First-principles data

- Ge2TeSe in P4/mmm, +1% strain along the [110] axis, no transverse cell relaxation: SCAN+rVV10 energy relative to the unstrained cell 1.061 meV/atom, uniaxial stress, positive in tension 1.742 GPa
- UFe2P2 in P4/nmm, +1% (001) biaxial strain: MACE-MPA-0 (machine-learned potential) energy relative to the unstrained cell 2.123 meV/atom, mean in-plane stress, positive in tension 2.465 GPa
- Cd3CaO4 in Cmmm, +1% (001) biaxial strain: DFT (r2SCAN) energy relative to the unstrained cell 1.765 meV/atom, mean in-plane stress, positive in tension 2.219 GPa
- Hg3Zn5S6Se2 in P3m1, +1.6% (0001) biaxial strain: DFT-PBEsol energy relative to the unstrained cell 3.497 meV/atom, mean in-plane stress, positive in tension 1.651 GPa
- Ti4Mo3 in Cm, +1% (010) biaxial strain: PET-MAD-S 1.6 (machine-learned potential) energy relative to the unstrained cell 2.415 meV/atom, mean in-plane stress, positive in tension 2.280 GPa
- Au9In4 in P-43m, +1.5% biaxial strain in the (001) plane: PET-OMat-S (machine-learned potential) energy relative to the unstrained cell 1.000 meV/atom, mean in-plane stress, positive in tension 0.566 GPa
- Li2RaGeSe4 in I-42m, -1.6% uniaxial strain along [100]: PET-MAD-S 1.6 (machine-learned potential) energy relative to the unstrained cell 0.736 meV/atom, uniaxial stress, positive in tension -0.559 GPa
- LiAgB2S4 in I-4, shear strain of +1.12% between the [110] and [001] directions: PET-MAD-S 1.6+D3(BJ) (machine-learned potential) energy relative to the unstrained cell 0.277 meV/atom, shear stress 0.522 GPa
- Sc2GeO5 in C2/c, +2% uniaxial strain along [010]: SG4 energy relative to the unstrained cell 2.587 meV/atom, uniaxial stress, positive in tension 3.464 GPa
- Zr2MoGe2 in P4/mbm, +1% biaxial strain in the (100) plane: DFT (r2SCAN) energy relative to the unstrained cell 2.139 meV/atom, mean in-plane stress, positive in tension 2.033 GPa
- Zr4MoN4 in I4/m, -0.75% (001) biaxial strain: PET-MAD-S 1.6 (machine-learned potential) energy relative to the unstrained cell 2.385 meV/atom, mean in-plane stress, positive in tension -4.045 GPa
- Ta3Ni4 in I4/mmm, -0.8% (110) biaxial strain: SevenNet-l3i5 (machine-learned potential) energy relative to the unstrained cell 1.766 meV/atom, mean in-plane stress, positive in tension -2.560 GPa
- Co2Pt2PdNi in P4mm, -1.5% (001) biaxial strain: MACE-MPA-0 (machine-learned potential) energy relative to the unstrained cell 4.582 meV/atom, mean in-plane stress, positive in tension -3.843 GPa
- La3Cu3Bi4 in I-43d, uniaxially strained by -1% along [110]: PET-OMAD-S (machine-learned potential) energy relative to the unstrained cell 0.706 meV/atom, uniaxial stress, positive in tension -0.912 GPa
- RuAl2 in I4/mmm, uniaxially strained by +1% along [001]: hybrid DFT (HSE06) energy relative to the unstrained cell 0.782 meV/atom, uniaxial stress, positive in tension 2.264 GPa
- C6H18N8O6S2 in P-1, -3.6% (001) biaxial strain: rVV10 energy relative to the unstrained cell 3.015 meV/atom, mean in-plane stress, positive in tension -1.579 GPa